Compound & Method & d$_{min}$(B–Mo), adsorbate B to surface Mo [Å] & d$_{min}$(H–Mo), adsorbate H to surface Mo [Å] & B–H bond distance in the adsorbate [Å] \\
\hline
adsorbed BH on Mo(321) & rev-vdW-DF2 & 2.23 & 2.08 & 1.27 \\